Calculated properties

According to transition-state theory on HSE06-D3(BJ)//r2SCAN+rVV10, the reaction N-H* + Hf(OiPr)4 → N-Hf(OiPr)3* + iPrOH (Hf(OiPr)4 = tetraisopropoxohafnium) at a full inhibitor layer of acetic acid (bound by AcOH + NH2* → C2H3O2* + NH3; 4.3 per nm²) on a-Si$_3$N$_4$ with an areal density of 4.3 per nm² for NH$_2$ and 4.3 per nm² for NH (supercell area 1.16 nm², p$_{gas}$ = 10 Pa) (remark: not checked against measurements; crowded by its periodic images; its edge-sharing tetrahedra may be unusually reactive; one patch of a glass that a learned potential made; the slab has a lower form; with estimated vibrations) has an activation energy for reaction out of the adsorbed state from the Arrhenius equation at 250 °C of 1.76 eV and a decadic logarithm of the rate coefficient in s⁻¹ for reaction out of the adsorbed state at 250 °C of -3.8.